At the r2SCAN+rVV10 level, a Hf atom (bonded to 4 N, and to F of the surface) of intact adsorbed Hf(NEtMe)4 on fluorinated monoclinic HfO2(-111) with a surface F density of 18.3 × 10¹⁴ cm⁻² (coverage 0.76 per nm²) (remark: the surface is metastable, as it has a lower form; a bond of the surface opens) shows a Hf-N bond length (min) of 2.00 Å, a largest bond length d(Hf–N) of 2.38 Å, a r(Hf_ads–F_surf) of 2.38 Å and a vertical position with respect to the top non-H surface atom prior to adsorption of 2.8 Å.
According to r2SCAN+rVV10, a Hf atom (bonded to 3 N and 5 C) of intact adsorbed HfCp(NMe2)3 on bare (010) surface of NiSi (space group Pnma, b < a and b < c) (coverage 0.44 per nm²) (remark: the thin slab distorts; the surface is metastable, as it has a lower form) has a Hf-N bond length (min) of 2.03 Å, a largest bond length d(Hf–N) of 2.26 Å, a Hf-C bond length (min) of 2.54 Å, a largest bond length d(Hf–C) of 2.58 Å and a vertical position with respect to the top non-H surface atom prior to adsorption of 3.0 Å.
At the r2SCAN+rVV10 level, a Hf atom (in C9H24HfN3; bonded to 3 N, and to 2 O of the surface) of reacted Hf(NEtMe)4 (split into C9H24HfN3 (on Mo and O) and C3H8N (on Mo)) on Mo(110) with half a monolayer of O adsorbed at three-fold hollows in a (2×1) pattern (coverage 0.55 per nm²) (remark: other products may be lower) shows a Hf-N bond length (min) of 2.03 Å, a largest bond length d(Hf–N) of 2.18 Å, a shortest adsorbate–surface Hf–O distance of 2.08 Å, a longest Hf–O bond length to the surface of 2.23 Å and a vertical position with respect to the top non-H surface atom prior to adsorption of 1.8 Å.